According to r²SCAN, Si: silicon with 1 Pt and 1 H added, structure d1bf65 has a ΔE vs. initial structure of -0.58 eV.

At the PBEsol level, HfO2: monoclinic HfO2 with 1 Mg and 1 O added, in charge state +2, structure ecaf98 shows a ΔE vs. initial structure of -0.31 eV.

According to r²SCAN, SiO2: α-quartz with 2 B and 3 O added, in charge state −2, structure 8ac648 has a ΔE vs. initial structure of -1.36 eV.

At the PBEsol level, SiC: 4H-SiC with 1 O added, and 2 C and 1 Si removed, in charge state +2, structure 0a1fff shows a ΔE vs. initial structure of -3.00 eV.

At the PBEsol level, GaN: GaN with 2 C added and 1 N removed, structure 2b6ed6 shows a ΔE vs. initial structure of -0.49 eV.